near-interface As vacancy in Al2O3/In0.5Ga0.5As(110), 9.1 Å deep in In0.5Ga0.5As, measured from interface 2 (lower (110) face of In0.5Ga0.5As against Al2O3), 2 Ga + 2 In neighbours by hybrid DFT (HSE06) (remark: one site in one model; this method missed its lab check) → one third of the trace of the 69Ga hyperfine tensor A, atom with the most spin, charge state 0 2019.7 MHz
the gas-phase insertion Co(tmeda)Cl2 + SiF2 → Co(SiClF2)(tmeda)Cl, tmeda: tetramethylethylenediamine by ωB97X-D3(BJ) → partial charge on the product's cobalt atom (Hirshfeld scheme) 0.19 e, partial charge on the product's silicon atom (Hirshfeld scheme) 0.28 e
inverse spinel dizinc stannate [#91], palladium in an interstitial position by DFT (r2SCAN) → Bader charge on Pd for defect charge state q = +4 1.43 e, Bader charge on Pd for defect charge state q = +3 1.20 e, Bader charge on Pd for defect charge state q = +1 0.46 e, Bader charge on Pd for defect charge state q = 0 0.04 e
amorphous In-Zn oxide (In:Zn = 1:2), O atom (bonded to 1 In and 3 Zn; 2.99 Å from the defect) at an O vacancy (charge 0; the missing O was bonded to 2 In and 1 Zn; nearest metals In at 1.6 Å, Zn at 1.6 Å, In at 2.1 Å, Zn at 2.9 Å and Zn at 3.2 Å) by DFT (r2SCAN) (remark: such values missed their lab check; a learned potential made the glass; the sign means little, as η is near 1) → oxygen-17 quadrupolar coupling C_Q -1.25 MHz, quadrupolar asymmetry 0.90
bilayer of PtSSe (S-Pt-Se from the bottom) on ZrS2 in AbC AcB stacking, stacking written from the bottom layer up, anion sites capitalized, lattice mismatch fully accommodated by strain by r2SCAN+rVV10 (remark: not checked against measurements) → VBM energy at 0.25 of the way from Γ to K, with the vacuum level above the slab set to zero -5.706 eV, fraction of the VBM state localized on layer 1 from the bottom 18 %, fraction of the VBM state localized on layer 2 from the bottom 82 %, conduction band minimum at M relative to the top vacuum level -4.664 eV, wavefunction weight on layer 1 from the bottom at the conduction band edge E_c 99 %, wavefunction weight on layer 2 from the bottom at the conduction band edge E_c 1 %
the reaction Cu(hfac)(vtms)(g) + 1/2 HCOOH(g) → Cu(s) + Hhfac(g) + vtms(g) + 1/2 CO2(g), Hhfac: hexafluoroacetylacetone (enol), hfac: hexafluoroacetylacetonate, vtms: vinyltrimethylsilane, SiC5H12 by RPBE//rev-vdW-DF2 (remark: this method missed its lab check, putting depositions too far uphill) → ZPE-uncorrected reaction energy (electronic energies only) -0.17 eV, reaction free energy at 200 °C with each gas at 1 bar -1.04 eV, reaction free energy at 300 °C with each gas at 1 bar -1.21 eV, reaction free energy at 400 °C with each gas at 1 bar -1.38 eV
Ga3≡As• dangling bond near the HfO2/GaAs(110) interface, 1.2 Å into the GaAs from interface 2, the lower (110) face of GaAs against HfO2, total charge 0, reaction: As• + NH3 → As-NH2 + H by RPBE (remark: one path at one site in one model; the released atom ends up bonded, not free; more than one step, with one saddle converged; not checked against measurements) → E_a,fwd 2.05 eV
InSb(110) clean surface, reaction PH3(g) → PH2* + H* (dissociative adsorption; PH2 goes to the In atom and H to the Sb atom) at two bonded surface atoms (bare In and bare Sb), cell cross-section 1.80 nm² parallel to the surface by transition-state theory on RPBE//r2SCAN+rVV10 (remark: r2SCAN+rVV10 missed its lab check on barriers) → common logarithm of the barrier-crossing frequency per free site, in s⁻¹, from the gas at 1 Torr and 300 °C -9.1, common logarithm of the barrier-crossing frequency per free site, in s⁻¹, from the gas at 1 Torr and 400 °C -7.4, common logarithm of the barrier-crossing frequency per free site, in s⁻¹, from the gas at 1 Torr and 500 °C -6.0
titanium monoaluminide [#123], argon interstitial migration by r2SCAN+rVV10 on rescaled r2SCAN geometries (remark: not checked against measurements; run without spin, though r2SCAN would give the crystal moments; reaching this path from the most stable site may cost more) → migration barrier for 3D diffusion without ZPE correction 1.33 eV, activation energy for three-dimensional migration including r2SCAN zero-point energy 1.31 eV
heavily silicon-doped BP (F-43m, 1.3×10²¹ dopant atoms/cm³ on 3.12% of the phosphorus sites), neutral dopants in a periodic supercell, undoped r2SCAN lattice parameters, without SOC by DFT (r2SCAN) (remark: not checked against measurements) → free-hole-to-acceptor ratio p/N_A 1
gas-phase metathesis reaction between Sn(N(CH3)2)4 and SiH2Cl2 yielding Sn(N(CH3)2)3Cl plus SiH2ClN(CH3)2 by ωB97X-D3(BJ) → length of the reacting Sn–N bond in the first reactant 2.01 Å, Sn–N Mayer bond order in the first reactant (reacting bond) 0.87, Hirshfeld charge of Sn in the first reactant 0.66 e, length of the silicon–chlorine bond that reacts in the second reactant 2.04 Å, second-reactant Mayer bond order for the Si–Cl bond that undergoes reaction 1.18, Hirshfeld partial charge on the Si atom of the second reactant 0.35 e
Mo(PhMe)2 adsorbed on Mo(110) precovered with 1.1 PhMe per nm², 1.75 nm² of surface per periodic cell by rev-vdW-DF2 → total net Bader charge summed over the adsorbate atoms -0.76 e, work function change upon adsorption, ΔΦ -0.53 eV, highest unscaled harmonic adsorbate frequency ω_max 3091 cm-1